Computed values

## cubic SnCu$_{5}$ (F-43m), neutral missing Cu atom ($\mathrm{v_{Cu}}$) (16-fold site), 24-atom cell, Cu-rich growth conditions
DFT-r2SCAN results
formation energy E$_{f}$: 0.4 eV

## Pb2CdI6 (P-31m), sheet, 2 layers
PBEsol+D3(BJ) results
electron affinity χ: 3.9 eV

## tetragonal Al$_{4}$PtNiIr$_{4}$Mn$_{2}$Hf$_{4}$ (I-42m)
SevenNet-0 (machine-learned potential) results
isotropic aggregate V$_{S}$: 0.956 km/s
θ$_{D}$ from the mean sound velocity: 130.8 K

## tetragonal ZnNaAsO$_{4}$ (I-4)
DFT-r2SCAN results
V/N: 14 A^3/atom

## hexagonal Ga$_{5}$Mn$_{6}$ (P6$_{3}$/mmc), neutral missing Ga atom ($\mathrm{v_{Ga}}$) (next to 2 Ga and 6 Mn), 44-atom supercell
r2SCAN+rVV10 results
remark: doubtful
total spin magnetic moment of the cell: 83.08 μ_B

## orthorhombic Ni$_{4}$LaSi (Cmmm), Zr-for-La substitution ($\mathrm{Zr_{La}}$), substituted fraction x = 1/6
DFT-r2SCAN results
lattice parameter a: 5.141 Å
lattice constant b: 8.166 Å
cell parameter along the c axis: 3.957 Å
mean distance between the dopant and its 18 nearest neighbours: 2.993 Å
relative change in volume per atom: -2.038 %

## rhombohedral MoLi$_{3}$O$_{3}$F$_{3}$ (R3)
vdW-DF3-opt1 results
V/N: 10 A^3/atom

## tetragonal Cu$_{8}$Co (I4/mmm)
DFT-HSE06 results
electronic DOS in a window of about ±0.2 eV centered on the Fermi energy: 0.237 states/eV per atom
spin polarization near E$_{F}$: -4.14 %
largest local magnetic moment (spin contribution): 1.972 μ_B